Simulation summary

hydroxylated m-HfO2(-111) with 2.3 terminal and 2.3 bridging OH groups per nm², band of the skeletal bend at C bonded to Mo and O (mixed with the skeletal bend at Mo bonded to five C and O; skeletal bend at O bonded to C and Hf; the 3rd highest in wavenumber of 3 such; 4 modes per cell) at the reacting site after the step Mo(CO)6 → Mo(CO)5* + CO, 1.3 nm² per periodic cell; DFT (PBEsol) (remark: such values missed their lab check in r2SCAN+rVV10; the product may have lower forms); intensity-weighted band centre (harmonic): 383 cm^-1
(010)-oriented freestanding β-Ga2O3 (C2/m) film 10 cation layers thick, hkl in the 12.2 × 3.0 × 5.8 Å cell setting, 3 HF/69 Å² adsorbed on each face; r²SCAN+rVV10 (remark: not checked against measurements); mean F–cation distance for F atoms bonded to 1 cation at the surface: 1.77 Å; ⟨q_Bader⟩ for surface F coordinated by 1 cation: -0.73 e; average surface M–O_2c bond length: 1.83 Å; Bader partial charge averaged over surface oxygen atoms bridging 2 cations: -1.23 e; average surface M–O_3c bond length: 1.91 Å; Bader partial charge averaged over surface oxygen atoms bridging 3 cations: -1.27 e
uncovered (110) face of molybdenum, C atom (bonded to 3 H and Si; one of 3 alike) of intact adsorbed SiMe3(OEt), adsorbed at a surface density of 0.89 × 10¹⁴ per cm²; r²SCAN+rVV10; bonded C–H distance: 1.09 Å; bonded C–Si distance: 1.87 Å; z − z(top heavy atom of the adsorbate-free surface): 5.2 Å
amorphous SiO2 surface with an OH density of 4.1 nm⁻², reaction O-H* + SiMe2(NMe2)2 → O-SiMe2(NMe2)* + HNMe2 (SiMe2(NMe2)2 = bis(dimethylamino)dimethylsilane), A = 1.45 nm², P = 10 Pa; transition-state theory on rev-vdW-DF2//r²SCAN+rVV10 (remark: this method missed its lab check on sticking probabilities; one patch of a glass that a learned potential made; the slab has a lower form); Arrhenius activation energy for reaction from the adsorbed state (250 °C): 0.66 eV; common logarithm of the forward reaction rate coefficient (per second, from the adsorbed state) at 250 °C: 5.0; log10 of the rate constant of the reverse reaction in s⁻¹ at 250 °C: 1.7; log10 of the fraction of impinging molecules that react at 250 °C: -4.1
TiO2 with a rutile-type crystal structure, pseudomorphic (111) film on IrO2, Cm symmetry, referred to the ideal rutile axes with a ≤ b; DFT (PBEsol) (remark: not checked against measurements; its symmetry isn't settled); length of lattice vector a: 4.556 Å; lattice parameter b: 4.556 Å; unit-cell edge length c: 2.975 Å; unit-cell volume per formula unit (V/Z): 30.84 Å3; maximum lattice angle deviation from 90°: 2.1 deg
a free-standing (111) film of 5 cation layers cut from polar orthorhombic (Pca21) Hf0.5Zr0.5O2, polar axis c, Hf and Zr in alternate planes, at +1.5% biaxial strain, bare; r²SCAN+rVV10 (remark: not checked against measurements); energy of the bulk counterpart under the same strain above the strain-free bulk P21/c phase: 55.6 meV per cation; ΔE_vac (P+ surface minus P− surface): -1.28 eV
ZnO, N at the O position (NO), N↑ − N↓ equivalent to 1 μB at q = 0 and 0 μB at q = -1; r2SCAN meta-GGA (remark: this level is far from its measurements; this method missed its lab check); transition level ε(0/-1) measured from the VBM: 0.66 eV; transition level ε(0/-1) measured down from the CBM: 0.60 eV [experimental value: ZnO (P63mc): defect level above the valence band 1.46 eV (for N, deep acceptor, (0/-1) transition, N on O site, photoluminescence), defect level above the valence band 1.45 eV (single crystal, for N, deep acceptor, N on O site, charge transition level, excitation photoluminescence)]
glassy TiO2, reaction Ti-O + H2 → Ti-H + H-O of one molecule with one Ti-O bond, breaking one 1.87 Å bond, chosen for its low saddle-point energy, between an attacked Ti with 5 O ligands and a leaving O linking 3 Ti at 101° and 124° to the bond; PBE0-D3(BJ) on r²SCAN+rVV10 geometries (remark: a learned potential made the glass); theoretical supercell bandgap at the Γ point prior to insertion of the molecule: 4.96 eV; theoretical cell bandgap at the Γ point with the molecule adjacent, prior to reaction: 4.94 eV